Calculated properties

When Cu2CdGeTeSe3 [Cm] is calculated with r2SCAN+rVV10, the density is 5.84 g/cm³, the energy above competing phases is 17 meV/atom and the cohesive energy is 3.37 eV/atom.

We ran r²SCAN on MnFeGa intermetallic [P63/mmc, no. 194] and found that its volume is 13.3 Å³/atom.

We ran HSE on Ba2SiTe4 [P21/m, no. 11] and found that its calculated band gap is 1.84 eV.

We ran r²SCAN on the (10-10) surface of TiCo7 [P-6m2] and found that its surface energy is 2.11 J/m2.

When TiPt6Al [Fm-3m] is calculated with r²SCAN, the bulk modulus is 254 GPa.

When TaMn3 intermetallic [P3m1, no. 156] is calculated with r²SCAN, the density is 10.23 g/cm³, the energy above competing phases is 22 meV/atom, the cohesive energy is 4.45 eV/atom and the states at Fermi level is 0.62 per eV per atom.

We ran r2SCAN0 on chalcopyrite magnesium silicon arsenide and found that its energy of formation is -0.46 eV/atom.

When SrCaMnO4 (strontium calcium manganese oxide) [I4mm, no. 107] is calculated with r²SCAN, the shear modulus is 89 GPa and the Young's modulus is 223 GPa.

When lithium oxide [Fm-3m, no. 225] is calculated with HSE06, on r2SCAN+rVV10's cells, the HSE06 gap's slope with pressure is 28.0 meV per GPa and the HSE06 gap's slope with the logarithm of the volume is -2.37 eV.

We ran r²SCAN on Ti2FeRh5B2 (titanium iron rhodium boride) [P4/mbm, no. 127] and found that its density is 9.10 g/cm³, its energy above competing phases is 63 meV/atom, its cohesive energy is 5.99 eV/atom and its states at Fermi level is 0.52 per eV per atom.

We ran r²SCAN on RbCO2F [P21/c, no. 14] and found that its density is 2.82 g/cm³, its energy above competing phases is 6 meV/atom and its cohesive energy is 4.95 eV/atom.

We ran r²SCAN on TlCu2Se2S(100) [Cmc21, no. 36] and found that its work function is 5.61 eV.

We ran r2SCAN+rVV10 on a (110) slab of NaTlS3 (sodium thallium sulfide) [Cmc21, no. 36] and found that its surface energy is 0.33 J/m2.

When Ba8SrB6N12 [Pm-3m] is calculated with r²SCAN, the energy of formation is -1.23 eV/atom.

When filled skutterudite PrFe4As12 is calculated with r²SCAN (remark: 4f levels left out), the calculated band gap is 0.00 eV. Measurements on it find a band gap of 0 eV (filled skutterudite, a metal, no gap).

We ran AFQMC on cohesion (with the RPA's size correction) on elpasolite Cs2NaScF6 and found that its cohesive energy by AFQMC is 4.785 eV per atom and its share of the cohesive energy that comes from correlation is 27 %.

When olivine-type CaMnGeO4 is calculated with PBEsol+DMFT at 600 K, paramagnetic, the largest instantaneous local moment along one axis by DMFT is 4.88 μB, the paramagnet's largest lasting local moment along one axis by DMFT is 4.87 μB and the gap of the paramagnet by DMFT is 3.67 eV.

We ran r2SCAN+rVV10 on TlAgHgSe3 (thallium silver mercury selenide) [Cm, no. 8] and found that its energy of formation is -0.21 eV/atom.

When Mn3(P2O7)2 [P21/c, no. 14] is calculated with r2SCAN+U, the energy of formation is -2.35 eV/atom.

When Ti2Sn3O10 (titanium tin oxide) [Cmm2, no. 35] is calculated with a photovoltaic cell's simulation (drift-diffusion, with HSE06's gap and AMSET on r2SCAN's bands), the cell efficiency under the laser at 405 nm is 0.00 %.

When matlockite-type barium fluorobromide is calculated with r2SCAN+rVV10, the bulk modulus is 45 GPa. In experiments on it, the bulk modulus is 38 GPa.

When kesterite-type copper zinc silicon selenide is calculated with r2SCAN+rVV10, the volume is 20.9 Å³/atom.

We ran HSE on Ba8Mn8O21 (barium manganese oxide) [Pm, no. 6] and found that its calculated band gap is 2.68 eV.

When SrZnSi (strontium zinc silicide) [P63/mmc, no. 194] is calculated with r2SCAN+rVV10, the volume is 23.6 Å³/atom.

We ran r²SCAN on CaPtGa intermetallic [Pnma, no. 62] (non-spin-polarized) and found that its energy of formation is -0.99 eV/atom.

We ran diffusion Monte Carlo on cohesion (with LDA's fixed nodes, against r2SCAN) on Cs2TeO4 [Pnma] and found that its correction by diffusion Monte Carlo to the cohesive energy is -0.14 eV per atom.

We ran r²SCAN on Li2PtAl intermetallic [F-43m, no. 216] and found that its energy of formation is -0.73 eV/atom.

When Al2VO5 (aluminum vanadium oxide) [Cmcm, no. 63] is calculated with r2SCAN+U (remark: the magnetic order is undecided), the net moment is 0.12 μB/atom.

We ran r²SCAN on a (116) slab of CaCu2P2 (calcium copper phosphide) [I4/mmm, no. 139] and found that its surface energy is 0.60 J/m2.

When the (211) surface of CuBC4N4 [P-43m] is calculated with r²SCAN, the surface energy is 0.39 J/m2.

We ran r²SCAN on AuAsO4 [C2/c] and found that its shear modulus is 16 GPa and its Young's modulus is 40 GPa.

We ran r²SCAN on calcium tetraboride(001) [P4/mbm, no. 127] and found that its surface energy is 2.31 J/m2.